| formula | space group | case | functional | remark | result |
|---|---|---|---|---|---|
| N diffusion along the coincidence interface of Rh(111) with N-terminated wurtzite AlN(000-1) | - | lattices matched 4:3 by surface cells, in-plane rotation 30°, AlN lattice strained to fit by -0.1% and -0.1% | DFT (r2SCAN) | this method missed its lab check; an idealized interface | ΔE for moving the solute from its most stable bulk Rh site to the segregation site (negative = downhill) -0.63 eV |
| OH-terminated Si(111) (one OH per top Si) with 7.8 OH per nm² replaced by Cl | - | reaction OH(surface) + HCl(g) → Cl(surface) + H2O(g), 1.15 nm² slab cell | r²SCAN+rVV10 | this method missed its lab check on metals | average reaction energy from zero to this coverage -0.14 eV; mean reaction energy between 5.2 nm⁻² and this coverage -0.09 eV |
| the third intermediate in the aqueous cleavage of the Mo-O bond of MoO2(OH)-OMoO2OH (a cluster model of MoO3) by HF2⁻ | - | 2 further explicit waters, etchant at 1 mol/L, a path on which the metal first binds the new group; at this point: with the bond whole and a new group other than water on the metal | ωB97M-V/SMD//B3LYP-D4 | - | Wiberg bond index (WBI) for the Mo-O bond to the departing group 0.20; intrinsic atomic orbital (IAO) charge on the Mo center 1.97 e; leaving-oxygen IAO charge -0.85 e |
| β-Si3N4(0001) with NH2 and NH coverages of 6.0 and 6.0 nm⁻² | - | etch step (*N)SiF3 + FNO(g) → *N(NO) + SiF4(g) (FNO breaking the last Si-N back bond; once the site has reacted with 2 HF), A_cell = 1.50 nm² | r²SCAN+rVV10 | - | Δμ per cell along the outward normal (final minus initial surface, any gaseous product removed) 0.00 e Å |
| SiHClI2 + HCl → SiCl2I2 + H2 (gas-phase protonolysis) | - | - | transition-state theory with Eckart tunneling on ωB97M-V//ωB97X-D3(BJ) | this method missed its lab check on rates | base-10 logarithm of the limiting high-pressure rate constant k∞ in cm³ molecule⁻¹ s⁻¹ at 100 °C -38.0; base-10 logarithm of the limiting high-pressure rate constant k∞ in cm³ molecule⁻¹ s⁻¹ at 200 °C -32.8; base-10 logarithm of the limiting high-pressure rate constant k∞ in cm³ molecule⁻¹ s⁻¹ at 300 °C -29.4; base-10 logarithm of the limiting high-pressure rate constant k∞ in cm³ molecule⁻¹ s⁻¹ at 400 °C -27.0 |
| ReF6 + HI → ReF5I + HF (gas-phase protonolysis) | - | - | ωB97M-V//ωB97X-D3(BJ) | - | Eckart-barrier tunneling enhancement factor at the highest saddle point at 100 °C 1.9; Eckart-barrier tunneling enhancement factor at the highest saddle point at 200 °C 1.5; Eckart-barrier tunneling enhancement factor at the highest saddle point at 300 °C 1.3; Eckart-barrier tunneling enhancement factor at the highest saddle point at 400 °C 1.2 |
| α-alumina | - | Cl_O–Zn_Al complex, energetically preferred configuration in each charge state | DD-r²SCAN | not checked against measurements | transition level ε(0/+1) measured from the VBM 1.80 eV; dε(+1/0)/dP, referenced to the VBM -10 meV/GPa; ∂(E_CBM − ε(+1/0))/∂P 60 meV/GPa |
| clean GaAs(110) | - | reaction H2O(g) → OH* + H* (dissociative adsorption; OH goes to the Ga atom and H to the As atom) at two top atoms that face each other across a trough (bare Ga and bare As), 1.35 nm² cell | r²SCAN+rVV10 | - | transition-state Bader charge of the reacting Ga atom 1.01 e; transition-state Bader charge of the reacting As atom -0.56 e; transition-state Bader charge of the reacting O atom -1.20 e; transition-state Bader charge of the reacting H atom 0.15 e |
| Al(CH3CH(CH2)CH3)F on the Al/Ru-terminated RuAl(110) surface | - | - | rev-vdW-DF2 | - | shortest Al-Ru distance (adsorbate Al, surface Ru) 2.45 angstrom; shortest bond from adsorbate Al to surface Al 2.77 angstrom; shortest C-Ru distance (adsorbate C, surface Ru) 2.37 angstrom; r(Al–C) within the adsorbate 2.19 angstrom; length of the longest C-C bond within the adsorbed species 1.55 angstrom; r(Al–F) within the adsorbate 1.68 angstrom |
| SiCl3N(CH3)2 adsorbate on the Si/Ti-terminated Ti5Si3(0001) facet | - | - | optB88-vdW//rev-vdW-DF2 | the same calculation in rev-vdW-DF2 missed its lab check; the program warned about an electronic state; some starts fell apart, so it may be short-lived | adsorption energy, with more negative values meaning stronger binding -1.16 eV; formation energy relative to CH4(g), NH3(g), SiH4(g), HCl(g) and H2(g) -2.37 eV |
| InAs(110) clean surface | - | reaction AsH3(g) → AsH2* + H* (dissociative adsorption; AsH2 goes to the In atom and H to the As atom) at two bonded surface atoms (bare In and bare As), in-plane supercell area 1.57 nm² | r²SCAN+rVV10 | - | ZPE(TS) − ZPE(adsorbed state) -0.10 eV; zero-point correction to ETS, with the separated reactants as the zero of energy -0.05 eV; ΔZPE_ads before reaction 0.05 eV; ΔZPE of reaction (separated reactants → product) 0.02 eV |
| oxygen interstitial (O_i) in a-In-Ga-Zn-O with In:Ga:Zn = 5:1:3 | - | - | DFT (r2SCAN) | a learned potential made the glass; not checked against measurements; it may sooner change its charge at most sites; a lower hop is often missed | standard deviation over sites of the lowest single-hop barrier (charge -2, the spare oxide ion moves on) 0.17 eV; standard deviation over sites of the lowest single-hop barrier (charge 0, the O-O bond passes to another pair of O) 0.26 eV |
| amorphous Ga-Zn oxide (Ga:Zn = 1:5) | - | O atom (bonded to 2 Ga and 1 Zn; 2.77 Å from the defect) at interstitial H (charge +1; as a hydroxyl; nearest metals Zn at 2.6 Å, Zn at 2.6 Å, Zn at 2.7 Å, Zn at 3.1 Å and Ga at 3.4 Å) | DFT (r2SCAN) | not checked against measurements; a learned potential made the glass; includes a lasting rearrangement of the glass; without the cell's charged background, about 0.2 eV higher per unit of positive charge; with the core hole its sign may differ | initial-state ΔBE(O 1s) vs. the O mean in the defect-free film 0.34 eV; defect-induced initial-state shift in the O 1s binding energy of the same atom 0.32 eV |
| amorphous In-Ga-Zn oxide (In:Ga:Zn = 2:3:1) | - | Ga atom (bonded to 4 O; 3.81 Å from the defect) at an O vacancy holding one H (charge -1; as H on metal; the missing O was bonded to 1 In, 2 Ga and 1 Zn; nearest metals In at 1.6 Å, Ga at 2.0 Å, Ga at 2.1 Å, Zn at 2.7 Å and Ga at 3.5 Å) | DFT (r2SCAN) | not checked against measurements; a learned potential made the glass; it may ionize in a larger cell; metals trap two of the electrons, and in HSE06 such forms are almost never as stable as charge +1; without the cell's charged background, about 0.2 eV higher per unit of positive charge; with the core hole its sign may differ | initial-state ΔBE(Ga 1s) vs. the Ga mean in the defect-free film 0.35 eV; defect-induced initial-state shift in the Ga 1s binding energy of the same atom -0.20 eV |
| the aqueous cleavage of the Si-O bond of SiF3-OSn(OH)3 (a cluster model of a silicate of Sn) by OH⁻ | - | 3 further explicit waters, etchant at 1 mol/L, associative path | ωB97M-V/SMD//B3LYP-D4 | this method missed its lab check; the metal has fewer neighbors than in many solids, so may react far more easily than its film; the metal may hold too few waters; forms with a further bridge, which can be much lower, were left out | ΔG‡(25 °C, largest rise from reactants or any earlier minimum) 30.5 kJ mol⁻¹; log₁₀(k_TST/s⁻¹) per bond (25 °C, [etchant] = 1 M) 7.4 |
| transition state of the gas-phase protolysis Nb(N(CH3)2)5 + H2O2 → Nb(N(CH3)2)4(OOH) + HN(CH3)2 | - | singlet pathway | ωB97X-D3(BJ) | - | Nb-N distance (breaking bond) 2.25 angstrom; Mayer bond order of the scissile niobium–nitrogen bond 0.54; H-O distance (breaking bond) 1.22 angstrom; Mayer bond order of the scissile hydrogen–oxygen bond 0.56; length of the developing niobium–oxygen bond 2.36 angstrom; Nb–O Mayer bond order (forming bond) 0.53 |
| (0001) GaN capped with HfO2 | - | O vacancy (charge 0; 2.5 Å into the amorphous HfO2 from the interface at the Ga face (0001) of GaN; nearest its centre are O at 0.8 Å, Hf at 1.9 Å and O at 2.2 Å) in a stack | PBEsol on HSE06 geometries | atoms' shifts narrowly missed their lab check; one small model of the interface; atoms move off their sites | change in Hf 4f binding energy on introducing the defect (initial-state model, single atom, higher in value of 2 kinds of site 2.6 Å from the defect centre) -0.02 eV; initial-state contribution to the defect-induced O 1s binding-energy shift of an atom 2.6 Å from the defect's center 0.05 eV; initial-state contribution to the defect-induced O 1s binding-energy shift of an atom 2.8 Å from the defect's center -0.02 eV; initial-state contribution to the defect-induced O 1s binding-energy shift of an atom 3.0 Å from the defect's center 0.07 eV; initial-state contribution to the defect-induced O 1s binding-energy shift of an atom 3.1 Å from the defect's center -0.07 eV; initial-state contribution to the defect-induced Hf 4f binding-energy shift of an atom 3.1 Å from the defect's center -0.04 eV |
| bare (111)-oriented Ir | - | band of the rock of CH3 bonded to N (mixed with the antisymmetric deformation of CH3 bonded to N; the highest in wavenumber of 3 such; 4 modes per cell) at the reacting site after the step Ti(NMe2)4 → Ti(NMe2)3* + NMe2*, 1.0 nm² per periodic cell | rev-vdW-DF2 | such values missed their lab check in r2SCAN+rVV10; the product may have lower forms | intensity-weighted band centre (harmonic) 1221 cm-1 |
| Al3Sc (scandium trialuminide) | Pm-3m, No. 221 | L12, pulled along [221], free to relax laterally and in shear | DFT-PBEsol | - | true tensile stress σ at ε = 15% 11.5 GPa; true tensile stress σ at ε = 17.5% 11.8 GPa; true tensile stress σ at ε = 18.1% 11.7 GPa; true tensile stress σ at ε = 18.8% 11.6 GPa; true tensile stress σ at ε = 19.4% 11.6 GPa; true tensile stress σ at ε = 20% 7.53 GPa |
| α-AlF3(01-12), five-coordinated site | - | ligand transfer F* + AlH(CH3)2 → H* + AlF(CH3)2, which hands H to a top Al atom (originally bonded to 5 F), 1.92 nm² slab cell | rev-vdW-DF2//r²SCAN+rVV10 | not checked against measurements | E_ads of the reactant prior to reaction (more negative = stronger binding) -2.27 eV; energy of reaction between the separated reactants and the separated products 0.25 eV; E(adsorbed products) − E(separated reactants) -1.92 eV; desorption energy of the gaseous reaction product 2.17 eV |
| Ta (tantalum) | Im-3m, No. 229 | Li_i migration | PBEsol on r²SCAN geometries | the same calculation in r2SCAN missed its lab check | highest saddle-point energy relative to the substitutional solute 2.51 eV |
| F-terminated m-HfO2(-111) (18.3 F nm⁻²) | - | F atom (bonded to C; one of 3 alike) of intact adsorbed CF3COOH, surface coverage 0.76 nm⁻² | HSE06 ΔSCF on r²SCAN+rVV10 geometries | not checked against measurements; the surface is metastable, as it has a lower form; a bond of the surface opens | F 1s binding energy minus that of F bonded to C in gaseous CF3COOH -0.06 eV |
| AlN (aluminum nitride) | - | C_N–Sc_Al complex, energetically preferred configuration in each charge state | DD-r²SCAN | its two charges lie on unlike sites or axes; not checked against measurements | transition level ε(0/+3) measured from the VBM 0.87 eV; dε(+3/0)/dP, referenced to the VBM -8 meV/GPa; ∂(E_CBM − ε(+3/0))/∂P 52 meV/GPa |
| wurtzite GaN | P63mc | P on N's site next to interstitial N, charge 0, spin 1/2, about Cs symmetry, nucleus: P with 1 N at 1.61 Å and 4 Ga at 2.17 to 2.67 Å, part of the defect and with the most spin | DD-PBE0 on HSE06 geometries | - | spin density integrated over the atom's Voronoi cell 0.586 electrons |